compound, space group, system, method, remark, result, measured
PbSe9Sn2Sr6, "Cm, no. 8", -, r2SCAN+rVV10, -, formation enthalpy -1.7 eV atom⁻¹, -
Cl3LiPb, "R3c, no. 161", -, r²SCAN, -, electronic contribution to the dielectric constant 3.69; lowest optical phonon frequency ω_opt(Γ) 51 cm-1; maximum zone-center phonon frequency with LO-TO splitting 306 cm-1; mean polar phonon frequency 80 cm-1, -
CuScTe2, "P3m1, no. 156", "temperature: 600, bands: hse06, doping: 20", r2SCAN's bands fitted to HSE06's (with spin-orbit coupling), -, HSE06+SOC band gap of the bands used (negative for band overlap) 0.56 eV, -
SrCaP2O7, C2, -, r²SCAN, -, electronic contribution to the dielectric constant 2.62; lowest optical phonon frequency ω_opt(Γ) 63 cm-1; maximum zone-center phonon frequency with LO-TO splitting 1216 cm-1, -
verneite (Al2Ca3F14Na2), -, -, r2SCAN+rVV10, -, mass density 3.09 g/cm3; energy above the lowest-energy combination of other phases 0 meV atom⁻¹; cohesive energy of the solid 5.29 eV atom⁻¹, "density 2.974 g/cm³ (verneite, from unit cell and empirical formula of natural sample, X-ray density)"
NaPd2H2, I4/mmm, -, r²SCAN, -, volume per atom 11 Å3/atom, -
Ca2NbO6Sc, "R3, no. 146", -, r²SCAN, -, magnetization M 0.0 μB per atom, -
H2KNa, "R-3m, no. 166", -, r²SCAN, -, volume per atom 18 Å3/atom, -
Be2Ni3Y, "P6/mmm, no. 191", -, r2SCAN+rVV10, -, mass density 6.40 g/cm3; energy above the lowest-energy combination of other phases 129 meV atom⁻¹; cohesive energy of the solid 4.79 eV atom⁻¹; total density of states (TDOS) at E_F 0.54 per eV per atom, -
SbI3Cl8, P-1, -, r2SCAN+D4, -, calculated energy band gap 1.4 eV, -
BCY, "C2/m, no. 12", -, r²SCAN, -, volume per atom 14 Å3/atom, -
NaAcGeS4, P21, -, GGA-PBEsol, -, mass density 4.05 g/cm3, -
Pt2Al3, P-3m1, -, GGA-PBEsol, -, electron-phonon resistivity at 300 K 6 uOhm cm, -
CMg3Th, "Cmcm, no. 63", "wavelength: 532, thickness: 10", GGA-PBEsol, -, smallest principal plasma frequency ħω_p 2.95 eV; middle principal plasma frequency normalised by the highest 0.96; R(532 nm) 68 %; LSPR quality factor −ε′/ε″ (λ = 532 nm) 0.90; CIE 1976 lightness (L*) 86; a* -1, -
Ba3O9Tm2U, "C2/c, no. 15", -, r²SCAN, 4f levels left out, calculated E_g (direct) 1.97 eV, -
delafossite AgO2Rh, -, temperature: 300, r²SCAN, -, "max. principal κ_L (300 K, BTE, r2SCAN) 72.22 W/(m·K); κ_lat along the lowest-conductivity axis (T = 300 K, BTE, r²SCAN) 39.04 W/(m·K); anisotropy factor κ_lat(max)/κ_lat(min) at T = 300 K from the BTE with the r2SCAN meta-GGA 1.85; average LTC at 300 K excluding isotope scattering, from r2SCAN Boltzmann transport calculations 61.77 W/(m·K); mean relative phonon linewidth at 300 K (BTE, r2SCAN) 0.7 %; r2SCAN BTE coherent share of κ_lat at 300 K 0.0 %", -
Cs3Se4Ta, "Pnma, no. 62", -, "r2SCAN+rVV10 with independent particles and HSE06's gap, at long wavelengths", -, long-wavelength birefringence in the independent-particle approximation 0.014; n(0) (IPA) 2.08, -
NaGeNSe, Pca21, -, r2SCAN+rVV10, -, volume per atom 18 Å3/atom, -
Cu3Ga5, I4/mcm, -, r²SCAN, -, volume per atom 15 Å3/atom, -
BaP3Th2, "P-3m1, no. 164", -, r2SCAN+rVV10, -, magnetization M 0.0 μB per atom, -
SmTiTaO6, Pna21, -, r²SCAN, 4f moments left out, magnetization M 0.0 μB per atom, -
CaCs2H4, "I4/mmm, no. 139", -, DD-RSH-CAM with spin-orbit coupling, -, calculated energy band gap 5.6 eV, -
CdCsLuTe3, "Cmcm, no. 63", -, HSE, -, calculated energy band gap 2.2 eV, -
ReTcZr, "Imma, no. 74", -, r²SCAN, -, "ω_log (r2SCAN) 13.7 meV; defect-free London length λ_L with the r2SCAN functional 62 nm; coherence length ξ of the defect-free superconductor calculated with the r2SCAN functional 10 nm; spread of SC gap Δ(k) over the FS, r2SCAN 30 %; r2SCAN-calculated λ × mean-squared phonon energy 377 meV²", -
Na3Cu3OTe2, P31m, -, HSE, -, calculated E_g (direct) 1.32 eV, -
NaZn2BO4, Pmn21, -, r²SCAN, -, volume per atom 10 Å3/atom, -
K2CO2(CO3), Amm2, -, r²SCAN, -, electronic contribution to the dielectric constant 2.27; lowest optical phonon frequency ω_opt(Γ) -69 cm-1; maximum zone-center phonon frequency with LO-TO splitting 2433 cm-1, -
Br2Ge3La3, "C2/m, no. 12", -, "r2SCAN+rVV10, from the Fermi surface", -, directionally averaged Drude plasma energy 1.81 eV, -
C3CdN3NaS3, "P63/m, no. 176", -, DD-r2SCANH with spin-orbit coupling, -, "smallest vertical gap relative to the band gap E_g, both from DD-r2SCANH 0.06 eV", -
CFKO3Zn, "P-6, no. 174", -, r²SCAN, -, "maximum electromechanical coupling coefficient k_t² 1.0 %; d_33,max 4.2 pC/N; maximum longitudinal piezoelectric stress coefficient 0.24 C/m2; maximum longitudinal piezoelectric voltage coefficient 71.3 mV m/N; hydrostatic charge constant (d_h) 0.0 pC/N; maximum shear piezoelectric coefficient 8.4 pC/N", -
SrNF, C2/m, -, r²SCAN, -, volume per atom 16 Å3/atom, -
BeCdF4, "I41/a, no. 88", -, r²SCAN, -, shear modulus μ 41 GPa; modulus of elasticity in tension 110 GPa, -